Calculated properties

1. TlMo6S8 (R-3, rhombohedral), point defect Cl_{S} (3-fold site), 1 in 16: r2SCAN substitutional energy -0.47 eV
2. Al2Ti (I41/amd, tetragonal), point defect Pd_{Al} (next to 8 Al and 4 Ti), 1 in 16: r2SCAN substitutional energy -0.76 eV
3. β-NaFeO2-type magnesium tin nitride, vanadium dopant on a tin site, 1 in 8: SOGGA11 substitutional energy -1.50 eV
4. ordered In0.5Ga0.5As (Pmm2, orthorhombic), point defect Cd_{In} (site 1 of 2), 1 in 6: r2SCAN+D3(BJ) substitutional energy 0.96 eV
5. InAg2Mg2 (P4/mbm, tetragonal), point defect Ga_{In}, 1 in 6: LDA (remark: doubtful: it includes the strain energy of another functional's geometry) substitutional energy 0.31 eV
6. ordered Sn0.1875Si0.8125 (Pm, monoclinic), point defect Pb_{Sn} (site 2 of 3), 1 in 6: HSE06 (remark: doubtful: it includes the strain energy of another functional's geometry) substitutional energy 0.73 eV
7. RuRhCoAl3 (P4mm), Ga substituting for Al (next to 4 Rh and 4 Ru), 1 in 12: PET-MAD-S 1.6 (machine-learned potential) substitutional energy 0.82 eV
8. ZrTiTa2Si8 (Pmm2), Hf substituting for Ta (site 2 of 2), 1 in 8: HSE06 (remark: doubtful: it includes the strain energy of another functional's geometry) substitutional energy -0.76 eV
9. Ga3P2As (P3m1, trigonal), point defect In_{Ga} (site 2 of 6), 1 in 24: HSE06 (remark: doubtful: it includes the strain energy of another functional's geometry) substitutional energy 0.45 eV
10. Sn2Hf3S3Se7 (P3m1, trigonal), point defect Cl_{S} (site 2 of 3), 1 in 9: rVV10 substitutional energy 0.01 eV
11. GaInSTe (P-6m2, hexagonal), point defect P_{Te}, 1 in 8: LDA (remark: doubtful: it includes the strain energy of another functional's geometry) substitutional energy 0.67 eV
12. Au5Pd5Sr2 (Pmmm, orthorhombic), point defect Ag_{Au} (12-fold site), 1 in 10: r2SCAN+SOC (remark: doubtful: it includes the strain energy of another functional's geometry) substitutional energy 0.34 eV
13. AlGa4P3As2 (R3m, rhombohedral), point defect Si_{Ga} (site 1 of 4), 1 in 16: PBEsol substitutional energy 1.22 eV
14. Si2GeSn (P2/m), In substituting for Si (next to 1 Ge and 3 Si), 1 in 16: SOGGA substitutional energy -0.04 eV
15. ordered In0.125Al0.875As (Pmm2, orthorhombic), point defect Zn_{In}, 1 in 4: SOGGA (remark: doubtful: it includes the strain energy of another functional's geometry) substitutional energy 0.57 eV
16. Sn4IrLi (Fmmm, orthorhombic), point defect Ag_{Li}, 1 in 4: SOGGA (remark: doubtful: it includes the strain energy of another functional's geometry) substitutional energy 1.14 eV
17. In2Ga3P4Sb (Cm), C substituting for P (site 4 of 4), 1 in 12: r2SCAN substitutional energy 3.00 eV
18. FeMnBr4 (R-3m, rhombohedral), point defect S_{Br} (next to 3 Mn), 1 in 16: PET-OMat-S (machine-learned potential) (remark: doubtful: it includes the strain energy of another functional's geometry) substitutional energy 1.12 eV
19. AuPtCa2N (P4/mmm, tetragonal), point defect P_{N}, 1 in 8: r2SCAN substitutional energy 0.72 eV
20. GaCo4Se8 (I-4m2, tetragonal), point defect S_{Se} (4-fold site), 1 in 16: r2SCAN+rVV10 substitutional energy -0.38 eV
21. antiperovskite Sc3InN (Pm-3m), Li substituting for In, 1 in 8: r2SCAN substitutional energy 2.28 eV
22. In5Ti2 (P4/mbm, tetragonal), point defect Ag_{Ti}, 1 in 8: HSE06 (remark: doubtful: it includes the strain energy of another functional's geometry) substitutional energy 1.30 eV
23. RhSbSe4, point defect As_{Se} (next to 1 Rh and 2 Sb) in a sheet, 1 in 24: PBEsol substitutional energy 1.32 eV
24. AuBa2 (I4/mmm, tetragonal), point defect Ca_{Ba}, 1 in 18: PBEsol substitutional energy 0.06 eV